Computed values

1. Mn at the Σ13 (510)[001] symmetric tilt grain boundary in fcc Cu, one solute atom per 0.98 nm²: r2SCAN meta-GGA (remark: not checked against measurements) FS segregation energy with the solute in its most stable site on either fracture surface, substitutional site in bulk Cu as zero (negative = bound) -0.20 eV
2. Pd segregant at the Ti-terminated Cu(111)/TiN(111) coincidence interface, solute coverage 1 atom per 0.66 nm², 4:3 coincidence cell, 30° rotation, TiN strained -2.4% and -2.4%: r2SCAN meta-GGA (remark: not checked against measurements; an idealized interface, with no sites tried inside the TiN; the conductor would break within itself first) solute segregation energy to the free TiN fracture surface relative to a substitutional site in bulk Cu (negative if bound) -0.29 eV